DFT results

base-centered orthorhombic (BCO) nitinol
functional: r²SCAN
rigidity modulus: 44.8 GPa
Young's modulus (Y): 123 GPa
Poisson's ratio: 0.38
mass per unit volume: 6.54 g/cm3
hydrostatic bulk modulus: 166 GPa
universal anisotropy index A^U: 9.1
experiment: TiNi (austenite, Pm-3m): Young's modulus 83 GPa (approximate value), density 6.45 g/cm³ (typical value for wire); TiNi (phase not stated): shear modulus 27 GPa (parent (austenite) phase), Poisson's ratio 0.33 (296 K, Nitinol 55, 55 wt% Ni); TiNi (B2, Pm-3m): bulk modulus 140 GPa

PuAgSrS3 (Cmcm, no. 63)
functional: r²SCAN
minimum silver–sulfur bond distance d_min: 2.50 angstrom
minimum plutonium–sulfur bond distance d_min: 2.84 angstrom
minimum strontium–sulfur bond distance d_min: 2.98 angstrom